DFT results

Compound & Space group & Case & Theory & Result \\
\hline
Au3AgZn2 & #123 & using the Au3AgCu2 cell parameters & DFT (r2SCAN) & nearest-neighbor distance averaged over all atoms 2.724 angstrom; average distance from the Zn site to its 12 nearest neighbors 2.756 angstrom \\
ordered AlTlS0.5Se1.5 & #156 & (0001) plane strained biaxially by -3%, remaining dimensions unchanged & DFT (r2SCAN) & nearest-neighbor distance averaged over all atoms 2.674 angstrom; minimum first-shell coordination distance d_min of Se 2.520 angstrom; longest Se bond length in the first coordination shell 2.531 angstrom \\